pristine (-111) facet of m-HfO2, O atom (in C9H21O3Ti; bonded to C and Ti, and to Hf of the surface; one of 2 alike) of the adsorbed product of the step Ti(OiPr)4 → Ti(OiPr)3* + OiPr*, adsorbed at a surface density of 0.76 × 10¹⁴ per cm²
functional: r²SCAN ΔSCF on r²SCAN+rVV10 geometries
remark: its lab check passed, but had no case like this; the product may have lower forms
O 1s core ionization energy (relative to the vacuum level of the surface with no adsorbate, calibrated using one experimental peak): 536.90 eV
O 1s CLS relative to the substrate component: 1.41 eV
initial-state contribution to the O 1s core-level shift relative to the substrate peak: 1.02 eV
final-state contribution to the O 1s core-level shift relative to the substrate peak: 0.39 eV